First-principles data

Compound & System & Method & Remark & Result \\
\hline
Al(CH3)2Cl(ads) → Al(CH3)2(ads) + Cl(ads) on iPr-amd-precovered (1.2 nm⁻²) Al/Ni-terminated NiAl(110) & 1.64 nm² cell, iPr-amd: N,N'-diisopropylacetamidinate & harmonic transition-state theory on optB88-vdW//rev-vdW-DF2 & the same calculation in rev-vdW-DF2 missed its lab check on clean surfaces' barriers; may be too fast, as any rise to the separated fragments isn't counted & base-10 logarithm of the forward reaction rate constant in s⁻¹ at 200 °C 8.1; base-10 logarithm of the forward reaction rate constant in s⁻¹ at 300 °C 9.0; base-10 logarithm of the forward reaction rate constant in s⁻¹ at 400 °C 9.5; log10 of the reactive sticking coefficient at 300 °C, neglecting site blocking by the layer -1.2 \\
reaction IrCl(CO)3* + Al* → Ir(CO)3* + AlCl* on Ir(111) precovered with 11.6 Al per nm² & 1.03 nm² of surface per periodic cell & harmonic transition-state theory on rev-vdW-DF2 & this method missed its lab check on clean surfaces' barriers; the surface itself rearranges; an adsorbed state may be short-lived; it may split as it lands; the layer rearranges into a higher form than its reference, and a lower one may exist; the barrier may be too high, as the path starts above the reactants' lowest state; the search may have missed a lower arrangement of the layer; the path may rise further; only an estimate, as no saddle converged; may be too fast, as any rise to the separated fragments isn't counted & base-10 logarithm of the per-site forward rate constant in s⁻¹ at 200 °C and unit coverages -3.5; base-10 logarithm of the per-site forward rate constant in s⁻¹ at 300 °C and unit coverages -0.6; base-10 logarithm of the per-site forward rate constant in s⁻¹ at 400 °C and unit coverages 1.4 \\